Simulation summary

self-consistent phonons (a learned potential corrected by r2SCAN, on DFT's structure as the potential relaxed it when warm) predicts that Sr4PI5 (C2/m) (temperature: 300) has a temperature from which it is stable by SCPH in a potential corrected to r2SCAN of 0.0 K and an anharmonicity σ, without zero-point motion, at 300 K by SCPH in a potential corrected to r2SCAN of 0.25.